Q: What does GW (G0W0 from r²SCAN) give for Ga4B3As7 (R3m) (-2% biaxial strain in the (0001) plane)?
A: The calculated VBM–CBM gap is 0.87 eV.

Task: estimate the MGGAC result for AuBa2O2I (R-3m, no. 166).
Answer: me* 0.63 mₑ

Task: estimate the HSE06 result for MnGeTe3 (R-3, no. 148) (↑↓↑↓ spin stacking of (10-10) planes).
Answer: total magnetic moment per atom 0.00 μ_B/atom

Q: What does HSE06 give for murdochite-type MnMg6O8 (uniaxial strain ∥ [001]: -1%)?
A: The maximum local spin moment is 2.975 μ_B.

Q: What does SG4 give for Hf2Sn3S4Se6 (P3m1)?
A: The calculated VBM–CBM gap is 0.37 eV.

Task: estimate the PBEsol+DMFT result for PbRh2Cr (I4/mmm, no. 139) ((001) plane strained biaxially by +2%, remaining dimensions unchanged).
Answer: calculated VBM–CBM gap 0.00 eV

Task: estimate the PBEsol+SOC result for TlPrS2 (R-3m).
Answer: maximum local spin moment 1.845 μ_B and maximum absolute local orbital moment 1.949 μ_B

Q: What does r²SCAN give for Mn2V2C3 (C2/m, no. 12)?
A: The V/N is 10.0 A^3/atom.

Q: What does PET-OMat-S (machine-learned potential) give for AlGaPd2Sr (I-4m2, no. 119)?
A: The V/N is 20.7 A^3/atom.

Task: estimate the PBEsol result for Sc2MgO4 (Cmce, no. 64) (in the MgLu2O4 lattice).
Answer: me* 1.17 mₑ

Q: What does PET-MAD-S 1.6 (machine-learned potential) give for PdPt4CdSb (P4/mmm, no. 123) (remark: without LO-TO splitting)?
A: The ω_max(Γ) is 208 cm⁻¹.

Task: estimate the PBEsol+DMFT result for Nb4GaO8 (F-43m).
Answer: largest paramagnetic-state d-shell local moment at long times 0.132 μ_B, largest unscreened (instantaneous) d-shell local moment 1.524 μ_B and effective mass enhancement 1.128

Task: estimate the PET-OMat-S (machine-learned potential) result for Al3Rh2Mo (P4/mmm, no. 123).
Answer: G_Hill 75.09 GPa, aggregate Young's modulus Y (VRH) 197.7 GPa, elastic tensor component C11 250.0 GPa, elastic tensor component C12 164.2 GPa, elastic tensor component C13 135.9 GPa and elastic tensor component C33 246.4 GPa

Task: estimate the DD-RSH-CAM result for C4HN5 (P21/c, no. 14).
Answer: calculated lowest direct bandgap 7.046 eV

Task: estimate the PBEsol result for SrBaGe2Se4 (P2/m, no. 10) (in the BaSrSn2Se4 lattice).
Answer: bulk modulus B 34 GPa

Task: estimate the PET-OMat-S (machine-learned potential) result for PtCu (Pmma, no. 51).
Answer: V/N 13.8 A^3/atom